compound  space group  system  functional  remark  ΔP_min, lowest principal value of the transition-state elastic dipole tensor less the orientational average of the ground-state one (P > 0 for expansion) [eV]  middle eigenvalue of ΔP = P_saddle − ⟨P_ground state⟩, with ⟨ ⟩ the average over orientations (positive for lattice expansion) [eV]  ΔP_max, largest principal elastic dipole of the transition state after subtracting the orientation-averaged ground-state dipole (positive for dilatation of the crystal) [eV]
4H-SiC  P63mc  Au migration by the interstitial mechanism, path: the lowest for long-range travel within one plane, charge -1  DFT (r2SCAN)  a rival form or path lies close; not checked against measurements  -4.7  3.9  17.7
monoclinic HfO2  P21/c  As migration by the interstitial mechanism, path: the lowest for long-range travel within one plane, charge -1  DFT (r2SCAN)  not checked against measurements  3.4  14.8  32.7
m-zirconium dioxide  -  In_i migration, path: the lowest for long-range travel within one plane, charge +1  hybrid DFT (HSE06)  a rival form or path lies close; not checked against measurements  -12.6  13.7  15.4